{"formula": "FeLa2LiO6", "sg": "R-3", "case": "pair: Fe Li", "xc": "PET-OMATPES, in a cluster expansion on structures that the potential relaxed and DFT didn't", "remark": "or higher", "order–disorder transition temperature from an MLIP-based cluster expansion [K]": 4000, "temperature for complete loss of chemical long-range order from an MLIP cluster expansion (CE) [K]": 4000}
{"formula": "Ca2TiReO6", "sg": "P21/c", "case": "pair: Re Ti", "xc": "PET-OMATPES, in a cluster expansion on structures that the potential relaxed and DFT didn't", "order–disorder transition temperature from an MLIP-based cluster expansion [K]": 1357, "temperature for complete loss of chemical long-range order from an MLIP cluster expansion (CE) [K]": 1383, "antisite concentration at 1000 K from a cluster expansion fitted to a machine-learned potential [%]": 4.4, "ordering energy from an MLIP-based cluster expansion [meV/atom]": 16}
{"formula": "Cu3ZnO6H6Cl2", "sg": "R-3m", "case": "pair: Cu Zn", "xc": "PET-OMATPES, in a cluster expansion on structures that the potential relaxed and DFT didn't", "order–disorder transition temperature from an MLIP-based cluster expansion [K]": 1054, "antisite concentration at 1000 K from a cluster expansion fitted to a machine-learned potential [%]": 27.9, "ordering energy from an MLIP-based cluster expansion [meV/atom]": 12}
{"formula": "quadruple perovskite ThMn4Cu3O12", "case": "pair: Cu Mn", "xc": "PET-OMATPES, in a cluster expansion on structures that the potential relaxed and DFT didn't", "order–disorder transition temperature from an MLIP-based cluster expansion [K]": 2730, "antisite concentration at 1000 K from a cluster expansion fitted to a machine-learned potential [%]": 1.6, "ordering energy from an MLIP-based cluster expansion [meV/atom]": 59}
{"formula": "GeAsTe", "sg": "R3m", "case": "pair: As Ge", "xc": "PET-MAD, in a cluster expansion on structures that the potential relaxed and DFT didn't", "order–disorder transition temperature from an MLIP-based cluster expansion [K]": 2148, "antisite concentration at 1000 K from a cluster expansion fitted to a machine-learned potential [%]": 5.5, "ordering energy from an MLIP-based cluster expansion [meV/atom]": 90}
{"formula": "Zn2Au4Pm", "sg": "I4/mmm", "case": "pair: Au Zn", "xc": "PET-OMat, in a cluster expansion on structures that the potential relaxed and DFT didn't", "order–disorder transition temperature from an MLIP-based cluster expansion [K]": 1470, "antisite concentration at 1000 K from a cluster expansion fitted to a machine-learned potential [%]": 15.3, "ordering energy from an MLIP-based cluster expansion [meV/atom]": 78}
{"formula": "PbMnTeO6", "sg": "P312", "case": "pair: Mn Te", "xc": "PET-OMATPES, in a cluster expansion on structures that the potential relaxed and DFT didn't", "order–disorder transition temperature from an MLIP-based cluster expansion [K]": 2170, "temperature for complete loss of chemical long-range order from an MLIP cluster expansion (CE) [K]": 2451, "antisite concentration at 1000 K from a cluster expansion fitted to a machine-learned potential [%]": 0.0, "ordering energy from an MLIP-based cluster expansion [meV/atom]": 50}
{"formula": "VCaO2", "sg": "R-3m", "case": "pair: Ca V", "xc": "PET-OMATPES, in a cluster expansion on structures that the potential relaxed and DFT didn't", "order–disorder transition temperature from an MLIP-based cluster expansion [K]": 1098, "temperature for complete loss of chemical long-range order from an MLIP cluster expansion (CE) [K]": 1119, "antisite concentration at 1000 K from a cluster expansion fitted to a machine-learned potential [%]": 5.9, "ordering energy from an MLIP-based cluster expansion [meV/atom]": 36}
{"formula": "ZnPt2Ca2", "sg": "Immm", "case": "pair: Pt Zn", "xc": "PET-MAD, in a cluster expansion on structures that the potential relaxed and DFT didn't", "order–disorder transition temperature from an MLIP-based cluster expansion [K]": 3450, "antisite concentration at 1000 K from a cluster expansion fitted to a machine-learned potential [%]": 0.0, "ordering energy from an MLIP-based cluster expansion [meV/atom]": 117}
{"formula": "IrCo3S8", "sg": "R-3", "case": "pair: Co Ir", "xc": "PET-OMATPES, in a cluster expansion on structures that the potential relaxed and DFT didn't", "order–disorder transition temperature from an MLIP-based cluster expansion [K]": 195, "temperature for complete loss of chemical long-range order from an MLIP cluster expansion (CE) [K]": 199, "antisite concentration at 1000 K from a cluster expansion fitted to a machine-learned potential [%]": 75, "ordering energy from an MLIP-based cluster expansion [meV/atom]": 6}
{"formula": "MoNbSr2O6", "sg": "P21/c", "case": "pair: Mo Nb", "xc": "PET-OMATPES, in a cluster expansion on structures that the potential relaxed and DFT didn't", "order–disorder transition temperature from an MLIP-based cluster expansion [K]": 1640, "temperature for complete loss of chemical long-range order from an MLIP cluster expansion (CE) [K]": 1710, "antisite concentration at 1000 K from a cluster expansion fitted to a machine-learned potential [%]": 1.9, "ordering energy from an MLIP-based cluster expansion [meV/atom]": 18}
{"formula": "Ga2PtMn2", "sg": "Cmmm", "case": "pair: Mn Pt", "xc": "PET-OMATPES, in a cluster expansion on structures that the potential relaxed and DFT didn't", "order–disorder transition temperature from an MLIP-based cluster expansion [K]": 1194, "temperature for complete loss of chemical long-range order from an MLIP cluster expansion (CE) [K]": 1355, "antisite concentration at 1000 K from a cluster expansion fitted to a machine-learned potential [%]": 3.6, "ordering energy from an MLIP-based cluster expansion [meV/atom]": 51}